Calculated properties

When Be2Si (Fm-3m) ((001) plane strained biaxially by -0.5%) is calculated with SevenNet-l3i5 (machine-learned potential), the ΔE vs. the undeformed cell is 0.100 meV/atom and the mean in-plane stress (negative in compression) is -0.259 GPa.
When TaNbO5 (Cm) (+6.75% shear strain between [100] and [010]) is calculated with PBEsol, the ΔE vs. the undeformed cell is 3.708 meV/atom and the shear stress σs is 1.283 GPa.
When K2CaC2O6 (R-3m) (-1% biaxial strain in the (10-10) plane) is calculated with LDA, the ΔE vs. the undeformed cell is 0.962 meV/atom and the mean in-plane stress (negative in compression) is -1.202 GPa.
We ran EDIP (force field) on silicon carbide (P3m1) ((0001) plane strained biaxially by -0.75%) and found that its ΔE vs. the undeformed cell is 1.885 meV/atom and its mean in-plane stress (negative in compression) is -3.910 GPa.
We ran MACE-MPA-0 (machine-learned potential) on chalcopyrite copper gallium diselenide ((001) plane strained biaxially by +1%) and found that its ΔE vs. the undeformed cell is 0.958 meV/atom and its mean in-plane stress (negative in compression) is 0.670 GPa.
When CdGeSb2Te5 (P3m1) (+2% biaxial strain in the (0001) plane) is calculated with rev-vdW-DF2, the ΔE vs. the undeformed cell is 4.915 meV/atom and the mean in-plane stress (negative in compression) is 1.281 GPa.
We ran PET-MAD-S 1.6 (machine-learned potential) on copper(I) nitride (Pm-3m) (-3.6% axial strain in the [001] direction) and found that its ΔE vs. the undeformed cell is 15.89 meV/atom and its uniaxial stress σ (positive in tension) is -10.97 GPa.
We ran r²SCAN on TiBaSi3O9 (P-6c2) ((10-10) plane strained biaxially by -0.5%) and found that its ΔE vs. the undeformed cell is 0.547 meV/atom and its mean in-plane stress (negative in compression) is -1.168 GPa.